First-principles data

formula & symmetry & case & theory & remark & result \\
\hline
NaMoF4 & P21/c & - & r2SCAN meta-GGA & - & D_calc 3.88 g/cm3; energy above the lowest-energy combination of other phases 2 meV atom⁻¹; atomization energy per atom 4.46 eV atom⁻¹ \\
CsZnNiF6 & Imma & - & r2SCAN meta-GGA & - & ΔEf -2.49 eV atom⁻¹ \\
hexagonal N4 Ta3 Y1 & No. 194 & - & r2SCAN meta-GGA & - & magnetic moment 0.00 μB/atom \\
trigonal LiNiPO4·3H2O & No. 143 & - & r²SCAN+U+rVV10 & the magnetic order is undecided & magnetic moment 0.12 μB/atom \\
rhombohedral Co1 H7 Mn2 & No. 166 & - & r2SCAN meta-GGA & - & mean atomic volume 8.4 Å3/atom \\
monoclinic Cd1 F5 Ni1 & No. 15 & transition: Néel & r²SCAN+U fit to orders & - & molecular-field Néel point (fit to ordered spin states) 37 K; Curie–Weiss temperature ΘCW from exchange parameters fitted to magnetic orderings -22 K; magnon bandwidth from energy mapping 24 meV; magnon velocity from energy mapping 11.8 km s⁻¹ \\
Cs2MoO2S2 & C2/c & - & r²SCAN+rVV10 & - & ΔEf -1.76 eV atom⁻¹ \\
orthorhombic Ca1 Cu1 Si1 & No. 44 & - & r2SCAN meta-GGA & - & theoretical band-gap energy 0.00 eV \\